| formula | case | functional | remark | isotropic part of the nitrogen-14 hyperfine tensor [MHz] | ¹⁴N anisotropic hyperfine constant b (A∥ = a + 2b) [MHz] |
|---|---|---|---|---|---|
| β-trisilicon tetranitride | Ta interstitial defect ($\mathrm{Ta_{i}}$), charge +3, spin 1, about S6 symmetry, nucleus: N with 3 Si at 1.72 to 1.75 Å, 3.25 Å from the atom with the most spin, mean of 6 alike | r2SCAN on HSE06 geometries | in a test radical the isotropic part was over 25% off the all-electron value | 1.16 | 0.46 |